Q: What does DFT-HSE06 give for TaSrO3 (space group P4/mbm, no. 127)?
A: The calculated band gap is 0.00 eV.

Task: estimate the r²SCAN+rVV10 shifted to the HSE06 gap result for NpYLi2Cl8 (space group P2/m, no. 10).
Answer: long-wavelength refractive index 1.77, high-frequency dielectric constant 3.13, refractive index at 589 nm 1.81, birefringence Δn at long wavelengths 0.073, birefringence at 589 nm 0.094 and νd 28